Simulation summary

Calculations on the reaction Al(CH3)3* → Al(CH3)2* + CH3* on Al-terminated RuAl(100) precovered with 2.8 CH3 per nm² (1.07 nm² cell) with harmonic transition-state theory on r2SCAN+rVV10//rev-vdW-DF2 (remark: the same calculation in rev-vdW-DF2 missed its lab check on clean surfaces' barriers; may be too fast, as any rise to the separated fragments isn't counted) yield a log10(kf/s⁻¹) at 200 °C of 1.5, a log10(kf/s⁻¹) at 300 °C of 3.6, a log10(kf/s⁻¹) at 400 °C of 5.1 and a log10 γ (reaction probability per gas-phase collision with the surface, no blocking by the layer, 300 °C) of -0.2. With harmonic transition-state theory on rev-vdW-DF2, we obtain for the reaction MoCp(CO)2(NO)* → Mo(CO)2(NO)* + (Cp)* on Mo(110) (remark: this method missed its lab check on barriers; it probably has a faster way to split; DFT didn't follow the whole path) a log10(kf/s⁻¹) at 200 °C of -14.7, a log10(kf/s⁻¹) at 300 °C of -9.7, a log10(kf/s⁻¹) at 400 °C of -6.2, a log10(k_rev/s⁻¹) at 300 °C, per site at unit coverages of -9.4 and a log10 of the reaction probability per gas-surface collision at 300 °C of 0.0. With harmonic transition-state theory on r2SCAN+rVV10//rev-vdW-DF2, we obtain for the reaction HCOOH* → COOH* + H* on Ir(211) (remark: the same calculation in rev-vdW-DF2 missed its lab check on barriers; the saddle is mainly another motion than the bond's breaking) a log10(kf/s⁻¹) at 200 °C of 12.1, a log10(kf/s⁻¹) at 300 °C of 12.1, a log10(kf/s⁻¹) at 400 °C of 12.2, a log10(k_rev/s⁻¹) at 300 °C, per site at unit coverages of 1.6 and a log10 of the reaction probability per gas-surface collision at 300 °C of 0.0. Calculations on the elementary step *TiNCl → *TiN + *Cl over N/Ti-terminated TiN(100) with harmonic transition-state theory on rev-vdW-DF2 (remark: this method missed its lab check on barriers) yield a log10(kf/s⁻¹) at 200 °C of -0.2, a log10(kf/s⁻¹) at 300 °C of 2.0, a log10(kf/s⁻¹) at 400 °C of 3.5 and a log10(k_rev/s⁻¹) at 300 °C, per site at unit coverages of 11.2. With harmonic transition-state theory on rev-vdW-DF2, we obtain for the elementary step CH₃CCHCCH* → CH₂CCHCCH* + H* at the Co/Si-terminated (100) surface of CoSi (remark: this method missed its lab check on barriers) a log10(kf/s⁻¹) at 200 °C of 4.4, a log10(kf/s⁻¹) at 300 °C of 5.9, a log10(kf/s⁻¹) at 400 °C of 6.9 and a log10(k_rev/s⁻¹) at 300 °C, per site at unit coverages of 10.0. With harmonic transition-state theory on RPBE//rev-vdW-DF2, we obtain for *(CH₃)₃CNH → *(CH₃)₃CN + *H on Al₃Ta(110) (Al-terminated) a log10(kf/s⁻¹) at 200 °C of 1.5, a log10(kf/s⁻¹) at 300 °C of 3.6, a log10(kf/s⁻¹) at 400 °C of 5.0 and a log10(k_rev/s⁻¹) at 300 °C, per site at unit coverages of 8.2. Calculations on *CH₃NCCH₂ → *CH₂CNCH₂ + *H on NiSi₂(111) (Si-terminated) with harmonic transition-state theory on r2SCAN+rVV10//rev-vdW-DF2 (remark: the same calculation in rev-vdW-DF2 missed its lab check on barriers) yield a log10(kf/s⁻¹) at 200 °C of 1.4, a log10(kf/s⁻¹) at 300 °C of 3.3, a log10(kf/s⁻¹) at 400 °C of 4.7, a log10(k_rev/s⁻¹) at 300 °C, per site at unit coverages of 7.9 and a log10 of the reaction probability per gas-surface collision at 300 °C of 0.0. With harmonic transition-state theory on rev-vdW-DF2, we obtain for MoO(NH₃)Cl(ad) → MoO(NH₂)Cl(ad) + H(ad) on β-Mo₂N(001) (Mo/N-terminated) (remark: this method missed its lab check on barriers) a log10(kf/s⁻¹) at 200 °C of 2.1, a log10(kf/s⁻¹) at 300 °C of 3.9, a log10(kf/s⁻¹) at 400 °C of 5.2 and a log10(k_rev/s⁻¹) at 300 °C, per site at unit coverages of -0.9.